First-principles data

With GGA-PBEsol, we obtain for TiTaZrAl5 (P4/mmm) a cell volume per atom of 16.5 Å³ per atom.